Computed values

BeZnO2 (I-42d) (+0.5% biaxial strain in the (100) plane) was studied in HSE06+BSE, where its refractive index at 589 nm including excitonic effects equals 1.962.
Within HSE06+BSE, GaAlN2 (Pmn21) is found to have a refractive index at 589 nm including excitonic effects of 2.305.
ScGaAlN3 (Imm2) was studied in HSE06+BSE, where its refractive index at 589 nm including excitonic effects equals 2.729.
Within HSE06+BSE, Be6S5O (P31m) (-0.8% biaxial strain in the (0001) plane) is found to have a refractive index at 589 nm including excitonic effects of 2.431.
When unstrained ZnS (zincblende, F-43m) is measured, the refractive index is 2.26 (at 3000 nm). 4H-zinc monosulfide (under uniaxial strain of +2% in the [11-20] direction) was studied in HSE06+BSE, where its refractive index at 589 nm including excitonic effects equals 2.567.
In experiments on unstrained Al2O3 (α (corundum), R-3c), the refractive index is 1.765 (at 589 nm, single value). Within HSE06+BSE, aluminum(III) oxide (R3m) ((10-10)-plane biaxial strain: -1.2%) is found to have a refractive index at 589 nm including excitonic effects of 1.830.
Within HSE06+BSE, YTlSe2 (P6_3/mmc) ((0001)-plane biaxial strain: -2%) is found to have a refractive index at 589 nm including excitonic effects of 3.301.
TlHI2 (C2/c) was studied in HSE06+BSE, where its refractive index at 589 nm including excitonic effects equals 2.588.
Within HSE06+BSE, Sc3GaAl2N6 (P-3m1) is found to have a refractive index at 589 nm including excitonic effects of 2.837.
Within HSE06+BSE, Ca2CdSe2F2 (P-4m2) is found to have a refractive index at 589 nm including excitonic effects of 2.503.
Within HSE06+BSE, Y2O2BrI (P4mm) (+6.75% [110]/[001] shear strain) is found to have a refractive index at 589 nm including excitonic effects of 2.279.
Ca5Se4Te (I4/m) (-3% biaxial strain in the (001) plane) was studied in HSE06+BSE, where its refractive index at 589 nm including excitonic effects equals 2.616.